Simulation summary

r2SCAN meta-GGA predicts that Pb2Re2O9 (space group I-4) has a bulk modulus of 9 GPa. r2SCAN meta-GGA gives Ca₂AgO₃ (calcium silver oxide) (space group Aem2) a bulk modulus of 99 GPa. DFT (PBEsol) predicts that the Rh-Sn compound RhSn (space group P6̄2m) has a bulk modulus of 151 GPa. r2SCAN meta-GGA predicts that the Mn-Co-Ni compound MnCo₂Ni (space group Fm3̄m) has a bulk modulus of 177 GPa. r2SCAN+rVV10 gives Mg2Ga2WO4(OH)2Se2 (space group P3m1) a bulk modulus of 60 GPa. r2SCAN meta-GGA gives Fe₆GeTe₆S₂ (space group C222) a bulk modulus of 19 GPa. r2SCAN meta-GGA predicts that K2CdSn (space group Cmcm) has a bulk modulus of 15 GPa. r2SCAN meta-GGA gives La₃YW₄B₁₆ (lanthanum yttrium tungsten boride) (space group Pm) a bulk modulus of 209 GPa. r2SCAN+U+rVV10 gives CuGaCl₄ (copper gallium chloride) (space group P4̄2c) a bulk modulus of 18 GPa. DFT (PBEsol) gives GaNbN₂ (gallium niobium nitride) (space group P6₃/mmc) a bulk modulus of 284 GPa. r2SCAN meta-GGA predicts that Ag₃Ge₂Si₃P₆ (space group I4̄3m) has a bulk modulus of 81 GPa. r2SCAN+U gives Ti₂O₃ (titanium oxide) (space group Pbca) a bulk modulus of 202 GPa. As measured, Ti2O3 (α-Al2O3 type, R-3c) has a bulk modulus of 206.44 GPa (296 K, isothermal, Hill average of single-crystal constants, ultrasonic pulse).